Simulation summary

Crystal, System, Functional, Remark, Result
"free-standing Hf0.5Zr0.5O2 slab (parent phase: polar orthorhombic Pca21, orientation: (101), cation layers: 10)", "polar axis c, Hf and Zr in alternate planes, bare", r2SCAN+rVV10, not checked against measurements; the k-mesh can miss a band edge, ionisation energy E_I on the P+ side 3.94 eV; ionization potential (IP) of the negative polar face 6.71 eV; electron affinity (positive polarization face) 1.83 eV; χ (P⁻ surface) 4.59 eV; calculated band gap (counting any surface states) 2.1 eV
a single W adatom on one layer of pseudomorphic Ag on Ru(0001), -, RPBE, "not checked against measurements; the adatom is metastable, as it's lower once it enters or rearranges the surface; the added element's arrangement is assumed", activation energy for adatom hopping along the easiest direction 0.019 eV